Calculated properties

1. gas-phase OH⁺ formation via e⁻ + Se(OH)<sub>2</sub> → Se(OH) + OH⁺ + 2e⁻: CCSD(T)//ωB97X-D3(BJ) (remark: not checked against measurements) 0 K thermochemical limit for the reaction 15.82 eV